Simulation summary

- monolayer of GeS isostructural with SnS, at -2% strain along the armchair axis with the other axis held, uniform polarization reversal at fixed lattice: r2SCAN+rVV10 (remark: not checked against measurements) energy barrier ΔE for ferroelectric switching 525.13 meV per 4-atom cell
- an SnS-type monolayer of SnS, at +2% biaxial strain, uniform polarization reversal at fixed lattice: r2SCAN+rVV10 (remark: not checked against measurements) energy barrier ΔE for ferroelectric switching 126.82 meV per 4-atom cell
- monolayer of SnTe isostructural with SnS, at +2% strain along the armchair axis with the other axis held, uniform polarization reversal at fixed lattice: DFT (r2SCAN) (remark: not checked against measurements) energy barrier ΔE for ferroelectric switching 61.59 meV per 4-atom cell
- monolayer of SnSe isostructural with SnS, at -2% strain along the zigzag axis with the other axis held, uniform polarization reversal at fixed lattice: DFT (r2SCAN) (remark: not checked against measurements) energy barrier ΔE for ferroelectric switching 113.73 meV per 4-atom cell
- monolayer of GeSe isostructural with SnS, at +4% strain along the armchair axis with the other axis held, uniform polarization reversal at fixed lattice: HSE06 on r2SCAN+rVV10 geometries (remark: not checked against measurements; not at this method's own saddle) energy barrier ΔE for ferroelectric switching 499.75 meV per 4-atom cell